Calculated properties

formula	system	theory	remark	adsorption energy (negative if bound) [eV]
Si(nPr)Cl3 adsorbed on α-cristobalite SiO2(101) with 2.4 OSiMe3 and 2.4 OH per nm²	0.61 intact molecules per nm²	r2SCAN+rVV10	not checked against measurements; one of several forms of this termination	-0.57
SiH2Cl2 on clean InP(110)	0.68 intact molecules per nm²	RPBE-D3//r2SCAN+rVV10	the same calculation in r2SCAN+rVV10 missed its lab check; at best metastable, as a reacted form is lower in r2SCAN+rVV10	-0.54
HBr adsorbed on Si0.5Ge0.5(100)-(2×1), with one Cl on each dimer atom	coverage 0.82 per nm², intact	r2SCAN+rVV10	not checked against measurements; one random arrangement of the alloy	-0.17
SiH4 adsorbed on Si-terminated C54-TiSi2(111)	-	rev-vdW-DF2	this method missed its lab check; a pose with a barely broken bond is lower; some starts fell apart, so it may be short-lived	-0.20